{"compound": "rutile TiO2 with 3 Ti replaced by Te in a supercell of 8 formula units", "system": "one quasi-random cell, stress-free, space group C2, the ideal rutile cell's axes a ≤ b, single domain at 0 K and fixed strain", "method": "r2SCAN+rVV10 with PBEsol's Born charges and ε∞", "remark": "this method missed its lab check; the cell is polar, so this may be a frozen ferroelectric's response; undoped rutile TiO2 comes out much too soft", "large-signal εr (E ∥ c, ±1 MV/cm)": 83.2, "c-axis induced polarization at E = 1 MV/cm [μC cm⁻²]": 7.28, "ESD at 1 MV/cm along c [J/cm³]": 3.59}
{"compound": "decomposition of adsorbed SiCl3OCH(CH2N(CH3)2)(CH3) to adsorbed dmap and SiCl3 on silicon-terminated NiSi2(111)", "system": "dmap: 1-dimethylamino-2-propoxide", "method": "RPBE//rev-vdW-DF2", "remark": "a lower path, on which other bonds change too, may exist; only an estimate, as no saddle converged; the reactant is unbound in this method, so this means little", "forward barrier Ea,fwd, referenced to the adsorbed reactant [eV]": 2.16}
{"compound": "a-InGaZnO (In:Ga:Zn = 5:1:3)", "system": "O atom (of a hydroxyl; neighbours Zn at 2.25 Å (which has 5 O), In at 2.33 Å (6 O), In at 2.48 Å (5 O); H at 0.969 Å; 0.97 Å from the defect) at interstitial H (charge +1; as a hydroxyl; nearest metals Zn at 2.6 Å, In at 2.8 Å, Zn at 2.8 Å, In at 2.9 Å and Ga at 3.0 Å)", "method": "r2SCAN", "remark": "not checked against measurements; a learned potential made the glass; includes a lasting rearrangement of the glass; without the cell's charged background, about 0.2 eV higher per unit of positive charge; with the core hole its sign may differ", "initial-state O 1s core-level binding energy shift relative to the O average in the defect-free film [eV]": 0.57, "initial-state O 1s core-level binding energy shift relative to the same atom in the defect-free structure [eV]": 1.15}
{"compound": "beta-Si3N4", "system": "C–Hf complex (C_Si–Hf_Si), charge +1, C1 symmetry, local vibrational mode: the highest of 3, mainly a stretch of N-C", "method": "PBEsol at r2SCAN's lattice", "vibrational frequency in the harmonic approximation [cm^-1]": 1370}
{"compound": "bare (110) face of RuAl", "system": "surface Al atom (bonded to 6 Ru and 2 Al, and to F of the adsorbate; level with the adsorbate-free surface's top heavy atom; one of 2 alike) beside reacted F2 (split into 2 × F (on Al and Ru)), at a coverage of 1.00/nm²", "method": "r2SCAN ΔSCF on r2SCAN+rVV10 geometries", "remark": "its lab check passed, but had no case like this; other products may be lower", "Al 2p3/2 CLS relative to the substrate component [eV]": 0.70, "initial-state part of BE(Al 2p3/2) − BE(substrate Al 2p3/2) [eV]": 0.67, "core-hole screening contribution to the Al 2p3/2 BE shift relative to the substrate signal [eV]": 0.03}
{"compound": "F occupying the oxygen site in underdense a-InGaZnO4 (ρ = 5.53 g cm⁻³)", "system": "O position, pre-defect bond distances (Å): 1.82 (Zn), 1.90 (Ga), 2.21 (In), 2.49 (In)", "method": "DD-PBE0", "remark": "a learned potential made the glass; not checked against measurements; one site in one model; includes a lasting rearrangement of the glass", "Ec − ε(−/+) [eV]": 0.06}
{"compound": "bare Si(100), with buckled dimers (p(2×2))", "system": "C atom (bonded to H, 2 C and Zr; one of 5 alike) of intact adsorbed ZrCp(NMe2)3, coverage 0.85 per nm²", "method": "r2SCAN on r2SCAN+rVV10 geometries", "remark": "partly dissociated, with a bond stretched by over 18%", "ground-state partial charge on C from Bader analysis [e]": -0.14, "full span of initial-state C 1s XPS shifts within the set of like atoms (highest − lowest) [eV]": 0.13}
{"compound": "fluorinated β-Ga2O3(010), with 11.6 F per nm²", "system": "ligand transfer F* + BCl3 → Cl* + BFCl2, which hands Cl to a top Ga atom (originally bonded to 3 F and 2 O; already with 1 Cl in place of as many F), 1.37 nm² cell", "method": "r2SCAN+rVV10", "remark": "the ligand ends on another atom; the surface is metastable, as it has a lower form", "Cl-Ga distance in the product between the atoms that were meant to bond [Å]": 3.51}
{"compound": "CH2C(O)CHC(O)O adsorbed on the Cu (111) facet", "method": "optB88-vdW//rev-vdW-DF2", "remark": "the same calculation in rev-vdW-DF2 missed its lab check", "formation energy taking CH4(g), H2O(g) and H2(g) as reference states [eV]": 5.80}
{"compound": "NH2/H-terminated AlN(10-10) (one NH2 on each surface Al, one H on each surface N)", "system": "band of the N-H stretch of hydrogen-bonded NH bonded to three Al (one mode per cell) at the reacting site after the step N-H* + HfCl4 → N-HfCl3* + HCl, cell covering 0.9 square nanometres", "method": "r2SCAN+rVV10", "remark": "the product may have lower forms", "average interatomic distance in the bonds that stretch [angstrom]": 1.039, "H-bond contact distance between H and N [angstrom]": 2.09}
{"compound": "Ag", "system": "diffusion of Ag-site Ti via Ag vacancies, path: the lowest for long-range travel", "method": "r2SCAN", "remark": "a rival form or path lies close; a doubtful electronic state; the same calculation in PBEsol missed its lab check", "ΔVm (> 0 if the migration barrier rises under compression) [Å3]": 2.5, "biaxial strain sensitivity of the activation energy for migration, (111) plane, tension positive, signed minimum over orientations [meV/%]": -35, "strain derivative of the migration barrier for biaxial strain in the (111) plane (tensile positive), maximum over orientations [meV/%]": 0, "(∂Em/∂ε)_min over orientations, uniaxial stress along [100], tension positive [meV/%]": -48, "largest (most positive) strain coefficient of the migration energy among orientations, under uniaxial tension along [100] [meV/%]": 20}
{"compound": "perovskite CaTiO3 supercell of 8 formula units with 1 Ti replaced by Al and 1 H added interstitially", "system": "most favorable arrangement found, cell and ions relaxed, space group P1, pseudo-cubic axes with a ≤ b ≤ c, monodomain fixed-strain response at 0 K", "method": "LDA", "remark": "the same calculation in r2SCAN+rVV10 missed its lab check; the cell is polar, so this may be a frozen ferroelectric's response; r2SCAN+rVV10 overestimates undoped CaTiO3's permittivity", "average static dielectric constant": 95.4, "εa(0)": 73.5, "static dielectric constant along b": 100, "static εr along c": 113}
{"compound": "gas-phase ion-pair formation e⁻ + Mo(EtCp)(CO)2(NO) → Mo(EtCp)(CO)2⁺ (rearranged) + NO⁻ + e⁻", "method": "ωB97M-V//ωB97X-D3(BJ)", "remark": "not checked against measurements; far from the other functionals; a ground state's spin is unsure", "reaction threshold energy from thermochemistry at 0 K [eV]": 9.54}
{"compound": "amorphous In-Zn mixed oxide with a molar In-to-Zn ratio of 1:2", "system": "O atom (bonded to 2 In and 2 Zn at 1.95 to 2.31 Å), pristine structure from quench run 1", "method": "LAK on r2SCAN geometries", "remark": "such values missed their lab check; a learned potential made the glass; the sign means little, as η is near 1", "¹⁷O NMR quadrupolar coupling parameter C_Q [MHz]": 2.26}
{"compound": "α-TiBr3", "method": "optB88-vdW//rev-vdW-DF2", "remark": "not checked against measurements; has imaginary modes; open d shells are described poorly without a U", "formation energy per atom (from solid Ti and Br₂ gas) [eV per atom]": -1.56}
{"compound": "CsCl-type NiAl(110) / C (12.1 atoms/nm²) / CsCl-type NiAl(110) stack", "system": "layers listed bottom to top, close-packed directions aligned", "method": "PBEsol", "remark": "the same calculation in r2SCAN missed its lab check; an idealized interface", "W_sep at the weakest cut [J/m²]": 2.35}
{"compound": "InGaZnO4 (R3m) with [Zr_Zn] = 7.7×10²⁰ cm⁻³ (6.25% of all Zn sites)", "system": "periodically doped crystal, Ga and Zn segregated by layer, neutral dopants, cell held at the pristine r2SCAN size and shape, no spin-orbit interaction", "method": "TASK on r2SCAN geometries", "remark": "the same calculation in HSE06 missed its lab check", "calculated Δ(EC − EV) on doping for the host-like band edges [eV]": 0.004}
{"compound": "the reaction CNH2* → NH2* + C* on Ir(111)", "method": "rev-vdW-DF2", "remark": "not checked against measurements", "ΔE_rxn (species adsorbed separately) [eV]": 0.41}
{"compound": "monoclinic HfO2", "space_group": "P21/c", "system": "Rh substituting for Hf, total magnetic moment 0 μB for q = -1 and 1 μB for q = -2", "method": "r2SCAN", "remark": "such energies were too low in their lab check", "E_opt (vertical), electron photoionization to the conduction band from charge -2 [eV]": 2.43}
{"compound": "single Re adatom on free-standing monolayer h-BN with an H-terminated six-atom ring vacancy (6 rim atoms, one H each)", "method": "RPBE on r2SCAN+rVV10 geometries", "remark": "the same calculation in r2SCAN+rVV10 missed its lab check; a second code binds it more weakly; a lower state that displaces an atom of the sheet isn't counted", "Eb at the lowest-energy site, relative to the free atom (positive = bound) [eV]": -0.35}
{"compound": "bare Mo(110) surface", "system": "butyltrihydroxysilane adsorbed, 1.12 nm² slab cell, gas phase at 10 Pa", "method": "transition-state theory on r2SCAN+rVV10", "log10 θeq of the intact molecule at 250 °C, neglecting reactions": 0.0}
{"compound": "electron-induced dipolar dissociation of gaseous C2H5Br into CH2Br⁺ and CH3⁻", "system": "parent molecule: bromoethane", "method": "r2SCAN-D4//ωB97X-D3(BJ)", "remark": "not checked against measurements", "reaction threshold energy from thermochemistry at 0 K [eV]": 12.38}
{"compound": "reaction SiOC(CH3)(CHC(CH3)(O))* → acac* + Si* on Si-terminated IrSi(011) (axes b < a < c)", "system": "acac: acetylacetonate", "method": "rev-vdW-DF2", "remark": "not checked against measurements", "ΔE_rxn (species adsorbed separately) [eV]": 0.17}
{"compound": "neutral H atom interacting with a neutral Hg atom in vacuum", "system": "lowest state found, impact parameter b = 0, vs. Ecm", "method": "scalar-relativistic MP2", "remark": "not checked against measurements", "r_min(E = 1000 eV) [angstrom]": 0.2277, "r_min(E = 3000 eV) [angstrom]": 0.1327}
{"compound": "bare W(110) surface", "system": "Mo(CO)6 adsorbed on a full inhibitor layer of benzenethiol (bound by PhSH → C6H5* + S* + ½ H2; 2.0 per nm²), cell footprint 1.48 nm²", "method": "rev-vdW-DF2//r2SCAN+rVV10", "remark": "not checked against measurements", "molecular adsorption energy, E(surface + molecule) − E(surface) − E(molecule) [eV]": -0.44}
{"compound": "single Al adatom on the Ca-terminated (100) surface of C15-Al2Ca", "system": "unreconstructed surface, lowest-energy termination", "method": "r2SCAN", "remark": "not checked against measurements; uses lower magnetic states in which it wasn't relaxed; this ideal face wouldn't be stable in equilibrium", "Vineyard attempt frequency (along the slower of two perpendicular surface axes) [THz]": 27, "magnitude of the saddle's imaginary frequency (along the slower of two perpendicular surface axes) [THz]": 3.1}
{"compound": "non-crystalline SiO2", "system": "reaction Si-O + HCl → Si-Cl + H-O of one molecule with one Si-O bond, for one representative 1.62 Å Si–O bond, attacked Si coordinated by 4 O, leaving O by 2 Si, Si–O–Si angle 142°", "method": "r2SCAN+rVV10", "remark": "this method missed its lab check on reaction energies; a learned potential made the glass", "ΔG of reaction at 25 °C, 1 bar per gas [eV]": 1.76, "ΔG of reaction at 400 °C, 1 bar per gas [eV]": 2.34, "ΔG of reaction at 900 °C, 1 bar per gas [eV]": 3.07}
{"compound": "gaseous RuH(PF3)⁻", "system": "triplet, anion of: hydrido(trifluorophosphine)ruthenium", "method": "ωB97X-D3(BJ)", "ZPE [eV]": 0.410, "min. harmonic vib. freq. [cm^-1]": 138, "highest harmonic vibrational frequency [cm^-1]": 1536}
{"compound": "4H-SiC", "space_group": "P63mc", "system": "B on Si's site next to interstitial H, 4H polytype, charge -1, spin 1/2, on the hexagonal site of Si, about C3v symmetry, nucleus: C with 1 H at 1.09 Å and 3 Si at 1.85 Å, 2.8 Å from the atom with the most spin", "method": "DD-PBE0 on HSE06 geometries", "carbon-13 contact hyperfine coupling [MHz]": 27.6, "dipolar ¹³C hyperfine coupling constant T (A∥ = a_iso + 2T) [MHz]": 3.23, "atomic spin population (Voronoi partitioning) [electrons]": 0.025}
{"compound": "gas-phase reaction Mo(CO)5 + HOSiH2OSiH2OH → MoH(OSiH2OSiH2OH)(CO)5", "system": "second reactant: a molecular model of a pair of neighbouring silanols; surface modeled: silica", "method": "ωB97M-V//ωB97X-D3(BJ)", "remark": "not checked against measurements; the product's new H bridges the metal and a ligand's carbon", "reaction enthalpy ΔHr (298 K) [kJ mol⁻¹]": 6.9, "free enthalpy of reaction ΔrG at 100 °C and 1 bar [kJ mol⁻¹]": 75.6, "free enthalpy of reaction ΔrG at 200 °C and 1 bar [kJ mol⁻¹]": 94.8, "free enthalpy of reaction ΔrG at 300 °C and 1 bar [kJ mol⁻¹]": 113.9, "free enthalpy of reaction ΔrG at 400 °C and 1 bar [kJ mol⁻¹]": 132.9}
{"compound": "gaseous ZrF4(OH2)", "system": "name: aquatetrafluorozirconium", "method": "binary-encounter-Bethe (BEB) theory on Hartree-Fock orbitals with an ωB97M-V threshold", "remark": "not checked against measurements; its ionization threshold is unsure; Hartree-Fock's electronic state may differ from DFT's", "total electron ionization (EI) cross-section maximum [Å²]": 9.05, "electron ionization (EI) cross-section peak energy [eV]": 118}
{"compound": "neutral Na atom interacting with a neutral Ca atom in vacuum", "system": "pair energy minus the sum of the isolated-atom energies, lowest state found", "method": "scalar-relativistic ωB97M-V", "remark": "not checked against measurements", "V(r = 0.125 Å) [eV]": 11010.6, "V(r = 0.15 Å) [eV]": 8048.3, "V(r = 0.2 Å) [eV]": 4656.0, "V(r = 0.25 Å) [eV]": 2918.4, "V(r = 0.3 Å) [eV]": 1961.9, "V(r = 0.35 Å) [eV]": 1400.7}